## defect complex of Cu_In and H near the interface of amorphous HfO2 on amorphous In2O3, depth in a-In2O3 = 3.2 Å, relative to interface 1
TASK results
remark: one site in one model; a metastable level in HSE06; the glass itself may hold the carrier; includes a wider rearrangement of the stack; involves a charge at which the stack's own anions bond to each other; its depth differs with its charge; not checked against measurements
transition level above valence band of amorphous In2O3 (+3/+2): 1.31 eV